Simulation summary

## TiTaNb2N4 in P4mm, No. 99
HSE06 results
N(E) within ~0.4 eV of EF: 0.354 states/eV per atom

## Fe5CoGe6 in P2/m, neutral Ge vacancy (next to 2 Co and 4 Fe), 24-atom cell
HISS results
N(E) within ~0.4 eV of EF: 0.278 states/eV per atom
spin polarization near the Fermi level: 8.06 %
total spin magnetic moment of the cell: 29.92 μ_B
maximum local spin moment: 2.962 μ_B

## Ca2Au4AgAl3 in P-4m2, neutral O interstitial, 30-atom cell
r2SCAN+rVV10 results
N(E) within ~0.4 eV of EF: 0.375 states/eV per atom

## ordered Hf0.75Zr0.25C in P4/mmm, No. 123, point defect Ta_Hf (site 1 of 2), substituted fraction x = 1/12
OFR2 results
N(E) within ~0.4 eV of EF: 0.149 states/eV per atom